Si3C2Ge [Imm2] was studied in PET-OMAD-S (machine-learned potential), where its bulk modulus equals 152 GPa.
tetragonal BaZrO₃(100) surface [I4/mcm] (11.9 Å thick) was studied in PBE0@PBE, where its calculated smallest direct gap equals 6.159 eV. When bulk BaZrO3 (cubic perovskite, Pm-3m) is measured, the smallest direct gap is 5.3 eV (Gamma-Gamma).
rhombohedral Cs₄PBr(112̄0) surface [R3̄m] (9.4 Å thick) was studied in r²SCAN, where its ionization potential equals 1.77 eV.
Within GGA-PBE, rhombohedral Pb₂SeTe [R3̄m] is found to have a lattice constant a of 4.521 Å and a lattice constant c of 22.25 Å.
Within GGA-PBEsol, gamma-Y₂Si₂O₇ [P2₁/c] is found to have a lattice constant a of 4.710 Å, a lattice constant b of 10.81 Å, a lattice constant c of 5.569 Å and a β of the conventional cell of 95.98 °.
Within GGA-PBEsol, trigonal CrWN₂ [P3̄m1] is found to have a lattice constant a of 2.773 Å, a lattice constant c of 5.393 Å, a density of 12.20 g/cm³, a mean distance to the nearest neighbour of 2.063 Å and a mean distance from W to its 6 nearest neighbours of 2.157 Å.
Within GGA-PBEsol, O substituting for N in Fe3PdN [Pm-3m] (25% O) is found to have a lattice constant a of 3.809 Å, a mean distance from the doped site to its 6 nearest neighbours of 1.940 Å and a change in volume per atom of 0.764 %.
Within AM05, a neutral Ge-on-Mo antisite in MoGeSi [I4mm] (27-atom cell) is found to have a density of states within about 0.4 eV of the Fermi level of 0.268 states/eV per atom.
Within GGA-PBEsol, neutral V(N) (next to 3 Ga and 1 In) in monoclinic InGa₂Al₂N₅ [Cm] (cell size N_atoms = 30) (remark: doubtful: it relaxed to a cell whose proportions differ from the given one's by over 8%) is found to have a net spin moment of the cell of 0.938 μB and a largest spin moment on one atom of 0.093 μB.
Within MACE-MPA-0 (machine-learned potential), monoclinic HfSnO₄ [C2/m] is found to have an energy of formation of -2.72 eV per atom.
rhombohedral Sb(112̄0) surface (10.8 Å thick) was studied in GGA-PBEsol, where its work function equals 4.42 eV. Experimentally, Sb (R-3m) has a work function of 4.55 eV (polycrystal, preferred literature value).
Within GGA-PBE, neutral Sᵢ in orthorhombic Al₄GeSiS₁₀ [Pmn2₁] (relative to the pure elements, supercell of 32 atoms) is found to have a defect formation energy of 0.62 eV.
Within r²SCAN, GaAl4As5 [I-4] (remark: doubtful) is found to have a mean electron mass of 0.33 electron masses.
hexagonal TiSiC₂(112̄0) surface [P6₃mc] (4.8 Å thick) was studied in GGA-PBE, where its mean distance to the nearest neighbour equals 1.876 Å, its distance between the film's outermost nuclei equals 3.315 Å and its shortest distance between two atoms equals 1.796 Å.
Within HSE06@PBE, orthorhombic GeSiO₄ [C222₁] is found to have a calculated widest gap near the Fermi level of 6.317 eV and a calculated gap between filled and empty levels of 6.317 eV.
trigonal NiCdZnSn [P3m1] was studied in SevenNet-l3i5 (machine-learned potential) (remark: without LO-TO splitting), where its top optical phonon equals 244 cm⁻¹.